First-principles data

compound, space group, case, method, remark, result
zinc-blende GaSb, F-43m, "In on Ga's site, neutral, 1e20 defects/cm³", HSE06 (partly with r2SCAN force constants) + T-matrix and Boltzmann transport, the same calculation in r2SCAN missed its lab check, reduction in lattice thermal conductivity at 300 K 27 %; 300 K thermal resistivity rise due to defects 9.2 m K/kW
boron nitride (BN), F-43m, "point defect W_B, charge state +1, 2 unpaired electrons, free-carrier scattering neglected, defect concentration 1 × 10²⁰ cm⁻³", PBEsol (partly with r2SCAN force constants) + T-matrix and Boltzmann transport, "the same calculation in r2SCAN missed its lab check on dopants that give free carriers; the defect's scattering is probably a little low; leaves out scattering by the defect's spin or reorientation; from a small supercell, whose images affect the defect strongly", reduction in lattice thermal conductivity at 300 K 67 %; 300 K thermal resistivity rise due to defects 2.3 m K/kW
4H-silicon carbide, -, "point defect Pt_Si, polytype 4H, site Si_h, q = +2, N_def = 1E20 cm^-3, carrier scattering excluded, direction-averaged", HSE06 (partly with r2SCAN force constants) + T-matrix and Boltzmann transport, "the same calculation in r2SCAN missed its lab check on dopants that give free carriers; the defect's scattering is probably a little low; from a small supercell, whose images affect the defect strongly", reduction in lattice thermal conductivity at 300 K 70 %; 300 K thermal resistivity rise due to defects 5.0 m K/kW
magnesium oxide (MgO), -, "point defect Sn_Mg, charge state +2, free-carrier scattering neglected, defect concentration 1 × 10²⁰ cm⁻³", PBEsol (partly with r2SCAN force constants) + T-matrix and Boltzmann transport, the same calculation in r2SCAN missed its lab check on dopants that give free carriers; the defect's scattering is probably a little low, reduction in lattice thermal conductivity at 300 K 29 %; 300 K thermal resistivity rise due to defects 7.6 m K/kW
indium arsenide (InAs), -, "point defect Be_In, charge state -1, free-carrier scattering neglected, defect concentration 1 × 10²⁰ cm⁻³", HSE06 (partly with r2SCAN force constants) + T-matrix and Boltzmann transport, the same calculation in r2SCAN missed its lab check on dopants that give free carriers; the defect's scattering is probably a little low, reduction in lattice thermal conductivity at 300 K 31 %; 300 K thermal resistivity rise due to defects 16 m K/kW
alpha-alumina, -, "point defect Mg_i, charge state +2, free-carrier scattering neglected, defect concentration 1 × 10²⁰ cm⁻³, directionally averaged", PBEsol (partly with r2SCAN force constants) + T-matrix and Boltzmann transport, the same calculation in r2SCAN missed its lab check on dopants that give free carriers; the defect's scattering is probably a little low, reduction in lattice thermal conductivity at 300 K 18 %; 300 K thermal resistivity rise due to defects 6.0 m K/kW
gallium nitride (GaN), -, "point defect Ge_Ga, charge state +1, free-carrier scattering neglected, defect concentration 1 × 10²⁰ cm⁻³, directionally averaged", HSE06 (partly with r2SCAN force constants) + T-matrix and Boltzmann transport, the same calculation in r2SCAN missed its lab check on dopants that give free carriers; the defect's scattering is probably a little low, reduction in lattice thermal conductivity at 300 K 11 %; 300 K thermal resistivity rise due to defects 0.52 m K/kW
diamond (carbon), -, "point defect N_i, charge state +1, free-carrier scattering neglected, defect concentration 1 × 10²⁰ cm⁻³", HSE06 (partly with r2SCAN force constants) + T-matrix and Boltzmann transport, "the same calculation in r2SCAN missed its lab check on dopants that give free carriers; from a small supercell, whose images affect the defect strongly", reduction in lattice thermal conductivity at 300 K 78 %; 300 K thermal resistivity rise due to defects 1.3 m K/kW
zinc-blende GaAs, F-43m, "Ge on Ga's site, charge +1, no free-carrier scattering, 1e20 defects/cm³", r2SCAN + T-matrix and Boltzmann transport, this method missed its lab check on dopants that give free carriers; the defect's scattering is probably a little low, reduction in lattice thermal conductivity at 300 K 5.7 %; 300 K thermal resistivity rise due to defects 1.4 m K/kW
bixbyite In2O3, Ia-3, "As on O's site, charge +1, As relaxed off the site, no free-carrier scattering, 1e20 defects/cm³", r2SCAN + T-matrix and Boltzmann transport, this method missed its lab check on dopants that give free carriers; the defect's scattering is probably a little low, reduction in lattice thermal conductivity at 300 K 28 %; 300 K thermal resistivity rise due to defects 29 m K/kW
AlSb, F-43m, "interstitial Ni, neutral, 1e20 defects/cm³", r2SCAN + T-matrix and Boltzmann transport, this method missed its lab check, reduction in lattice thermal conductivity at 300 K 55 %; 300 K thermal resistivity rise due to defects 19 m K/kW
aluminum nitride (AlN), -, "point defect Ge_Al, charge state +1, free-carrier scattering neglected, defect concentration 1 × 10²⁰ cm⁻³, directionally averaged", r2SCAN + T-matrix and Boltzmann transport, this method missed its lab check on dopants that give free carriers; the defect's scattering is probably a little low, reduction in lattice thermal conductivity at 300 K 45 %; 300 K thermal resistivity rise due to defects 2.4 m K/kW
β-Si3N4, P63/m, "Be on Si's site, charge -2, no free-carrier scattering, 1e20 defects/cm³, averaged over directions", r2SCAN + T-matrix and Boltzmann transport, this method missed its lab check on dopants that give free carriers; the defect's scattering is probably a little low; the change in the bonds probably reaches beyond the atoms calculated; this method makes the pure crystal's conductivity far too high; a defect's relative effect may be much too large, reduction in lattice thermal conductivity at 300 K 22 %
monoclinic hafnium oxide, -, "point defect F_O, threefold-coordinated O site, -1 charge state, free-carrier scattering neglected, defect concentration 1×10²⁰ cm⁻³, directionally averaged", PBEsol (partly with r2SCAN force constants) + T-matrix and Boltzmann transport, the same calculation in r2SCAN missed its lab check on dopants that give free carriers; the defect's scattering is probably a little low; the change in the bonds probably reaches beyond the atoms calculated; the host's anharmonic force constants fit less well than usual; sensitive to a small gap between the defect's levels, reduction in lattice thermal conductivity at 300 K 15 %; 300 K thermal resistivity rise due to defects 14 m K/kW
ZnInGaO4, R3m, "interstitial F, ordered model, charge -1, no free-carrier scattering, 1e20 defects/cm³, averaged over directions", HSE06 (partly with r2SCAN force constants) + T-matrix and Boltzmann transport, "the same calculation in r2SCAN missed its lab check on dopants that give free carriers; the defect's scattering is probably a little low; the real, disordered material conducts heat much less well; probably a little high, from the phonon mesh", reduction in lattice thermal conductivity at 300 K 16 %; 300 K thermal resistivity rise due to defects 7.8 m K/kW
gallium phosphide (GaP), -, "point defect Mg_i, charge state +2, free-carrier scattering neglected, defect concentration 1 × 10²⁰ cm⁻³", HSE06 (partly with r2SCAN force constants) + T-matrix and Boltzmann transport, the same calculation in r2SCAN missed its lab check on dopants that give free carriers; the defect's scattering is probably a little low, reduction in lattice thermal conductivity at 300 K 45 %; 300 K thermal resistivity rise due to defects 7.1 m K/kW
zinc-blende AlP, F-43m, "vacancy on Al's site, charge -3, no free-carrier scattering, 1e20 defects/cm³", PBEsol (partly with r2SCAN force constants) + T-matrix and Boltzmann transport, the same calculation in r2SCAN missed its lab check on dopants that give free carriers; the defect's scattering is probably a little low; the change in the bonds probably reaches beyond the atoms calculated; a lower structure may have been missed; this charge state may not be the stable one, reduction in lattice thermal conductivity at 300 K 57 %; 300 K thermal resistivity rise due to defects 16 m K/kW
indium nitride (InN), -, "V_In, charge state -3, free-carrier scattering neglected, defect concentration 1 × 10²⁰ cm⁻³, directionally averaged", r2SCAN + T-matrix and Boltzmann transport, this method missed its lab check on dopants that give free carriers; the defect's scattering is probably a little low; a lower structure may have been missed; this charge state may not be the stable one, reduction in lattice thermal conductivity at 300 K 72 %; 300 K thermal resistivity rise due to defects 22 m K/kW
monoclinic gallium oxide, -, "point defect N_O, O site (CN = 3, shared by two Ga tetrahedra), charge-neutral, spin 2S = 1, 1x10^20 defects per cm³, mean over crystal directions", HSE06 (partly with r2SCAN force constants) + T-matrix and Boltzmann transport, "the same calculation in r2SCAN missed its lab check; leaves out scattering by the defect's spin or reorientation; probably a little high, from the phonon mesh", reduction in lattice thermal conductivity at 300 K 1.6 %; 300 K thermal resistivity rise due to defects 1.0 m K/kW
silicon (Si), -, "point defect Cr_i, charge state +1, 5 unpaired electrons, free-carrier scattering neglected, defect concentration 1 × 10²⁰ cm⁻³", PBEsol (partly with r2SCAN force constants) + T-matrix and Boltzmann transport, the same calculation in r2SCAN missed its lab check on dopants that give free carriers; leaves out scattering by the defect's spin or reorientation, reduction in lattice thermal conductivity at 300 K 43 %; 300 K thermal resistivity rise due to defects 5.7 m K/kW
m-zirconia, -, "point defect Zn_Zr, charge state -2, free-carrier scattering neglected, defect concentration 1 × 10²⁰ cm⁻³, directionally averaged", PBEsol (partly with r2SCAN force constants) + T-matrix and Boltzmann transport, the same calculation in r2SCAN missed its lab check on dopants that give free carriers; the defect's scattering is probably a little low; the host's anharmonic force constants fit less well than usual, reduction in lattice thermal conductivity at 300 K 22 %; 300 K thermal resistivity rise due to defects 26 m K/kW
zinc oxide (ZnO), -, "point defect N_O, charge state -1, free-carrier scattering neglected, defect concentration 1 × 10²⁰ cm⁻³, directionally averaged", HSE06 (partly with r2SCAN force constants) + T-matrix and Boltzmann transport, the same calculation in r2SCAN missed its lab check on dopants that give free carriers; the defect's scattering is probably a little low, reduction in lattice thermal conductivity at 300 K 5.7 %; 300 K thermal resistivity rise due to defects 1.1 m K/kW
aluminum arsenide (AlAs), -, "point defect Mg_Al, charge state -1, free-carrier scattering neglected, defect concentration 1 × 10²⁰ cm⁻³", r2SCAN + T-matrix and Boltzmann transport, this method missed its lab check on dopants that give free carriers; the defect's scattering is probably a little low, reduction in lattice thermal conductivity at 300 K 45 %; 300 K thermal resistivity rise due to defects 8.2 m K/kW
zinc-blende boron phosphide, F-43m, "point defect Ta_B, 1×10²⁰ cm⁻³ defects in the +2 charge state, Ta displaced from the lattice site on relaxation, without phonon–carrier scattering", PBEsol (partly with r2SCAN force constants) + T-matrix and Boltzmann transport, "the same calculation in r2SCAN missed its lab check on dopants that give free carriers; from a small supercell, whose images affect the defect strongly", reduction in lattice thermal conductivity at 300 K 80 %; 300 K thermal resistivity rise due to defects 8.3 m K/kW